Simulation summary

Si on Hf's site next to interstitial O in HfZrO4 (space group Pc) (polar orthorhombic phase, Hf and Zr in alternate (001) planes, charge +2, at a 4-fold site of O, C1 symmetry) was studied in RPBE at r²SCAN's lattice, where its average distance between the defect Si atom and 3 neighboring O atoms equals 1.656 Å, its d_min(O–O) at the defect equals 1.471 Å and its 2nd shortest O-O bond at the defect site equals 1.482 Å.
Within r2SCAN, a defect pair of a Hf-on-Al substitution and a Si-on-Al substitution (Hf_Al–Si_Al) in α-alumina (charge state 0, C3 symmetry) is found to have an average distance between the defect Si atom and 3 neighboring O atoms of 1.720 Å and a total spin magnetic moment of 0 Bohr magnetons.